DFT results

AM05 gives BaSrAl4S8 (space group C222, #21) (remark: doubtful: it includes the strain energy of another functional's geometry) an energy relative to the composition-weighted average of BaAl2S4 and SrAl2S4 in their Cccm forms of 1.783 meV per atom.